DFT results

| compound | space group | system | experimental value | method | remark | theoretical band gap [eV] |
|---|---|---|---|---|---|---|
| MoReNa2O6 | R-3 | +1.2% shear, axes [1-100] and [0001] | - | vdW-DF-cx | - | 0.00 |
| TaNaO3 | R3c | - | TaNaO3 (perovskite, Pnma): band gap 3.96 eV | PBE | - | 2.75 |
| TiO2 | P42/nmc | - | TiO2 (anatase, I41/amd): band gap 3.25 eV | r2SCANh | - | 3.74 |
| zincblende GaSb | F-43m | 2 GPa | GaSb (sphalerite, F-43m) at ambient pressure: band gap 0.72 eV | HSE06 | doubtful: the step to a band edge, which was taken from another method's bands, may not hold here | 1.15 |